Computed values

Experimentally, bulk PbCl2 (orthorhombic, Pnma) has a band gap of 4.86 eV (5 K, from n=1 and n=2 excitons, assumed hydrogenic, exciton series). With DFT-PBEsol, we obtain for a (010)-oriented surface of cotunnite (PbCl2) (d_slab = 9.0 Å) a calculated electronic band gap of 3.48 eV.
Experiment gives In0.5Ga0.5As (alloy, F-43m) a band gap of 0.72 eV (polycrystal, 300 K, direct, n = 5e16 to 2.5e18 cm-3, photoconductivity). With HSEsol, we obtain for a (11-20)-oriented surface of CuPt-type In0.5Ga0.5As (d_slab = 8.4 Å) a calculated electronic band gap of 1.51 eV.